DFT results

r2SCAN gives Li4ZnF7 in Cm a closest Li–F contact distance of 1.80 Å and a closest Zn–F contact distance of 1.86 Å.
r2SCAN+rVV10 gives RbLiI2Br6 in P1 a closest Li–Br contact distance of 2.57 Å, a closest I–Br contact distance of 2.68 Å and a closest Rb–Br contact distance of 3.36 Å.
r2SCAN gives FeCo2GaN in P4/mmm a closest Co–N contact distance of 1.86 Å, a closest Fe–N contact distance of 1.89 Å and a closest Fe–Ga contact distance of 2.63 Å.
r2SCAN predicts that ZrIrAl in P-62m has a closest Ir–Al contact distance of 2.54 Å and a closest Zr–Ir contact distance of 2.80 Å.
r2SCAN+rVV10 gives C10H12AgF4N2NbO3 in Cmme a closest O–H contact distance of 0.96 Å, a closest C–H contact distance of 1.08 Å, a closest C–N contact distance of 1.34 Å, a first-neighbor distance r(C–C) of 1.38 Å, a closest Nb–O contact distance of 1.79 Å and a closest H–F contact distance of 1.81 Å.
r2SCAN gives CsRbK2Sb2O5 in Cm a closest Sb–O contact distance of 1.91 Å, a closest K–O contact distance of 2.63 Å, a closest Rb–O contact distance of 2.87 Å and a closest Cs–O contact distance of 3.04 Å.
r2SCAN+rVV10 predicts that TaW2Se4S2 in R3m has a closest Ta–S contact distance of 2.47 Å and a closest W–Se contact distance of 2.53 Å.
r2SCAN+rVV10 gives BaNi in P6_3/mmc a first-neighbor distance r(Ni–Ni) of 2.41 Å and a closest Ba–Ni contact distance of 3.18 Å.